Formula; Space group; Theory; Remark; E_form [eV atom⁻¹]
trigonal GeGaSbSe; P3m1, trigonal; RPA@r2SCAN; -; -0.3
orthorhombic La2GaSn; Amm2, orthorhombic; hybrid DFT (HSE06); doubtful: it includes the strain energy of another functional's geometry; -0.8
orthorhombic Ir2PdMg3; Cmmm, orthorhombic; MS0; -; -0.4
Co2InGe2; P-3m1; DFT-PBEsol; -; -0.1
Sc2Al3; P4/m; r2SCAN-L; -; -0.4
BaMoF6; R-3m; optB86b-vdW; doubtful: it includes the strain energy of another functional's geometry; -3.2
VZrPtS6; P3m1; r2SCAN+D3(BJ); -; -1.1
monoclinic Sr2H4Se3S; Cm, monoclinic; rVV10; -; -0.8
Sn4GeTe5; I4; DFT (r2SCAN); -; -0.2
Na2HgBr3Cl; Amm2; BEEF-vdW; -; -1.3
orthorhombic Ta2HfW5; Pmm2, orthorhombic; r2SCAN+SOC; -; 0.1
cubic Ba2AuBi; Fm-3m, cubic; hybrid DFT (HSE06); -; -1.0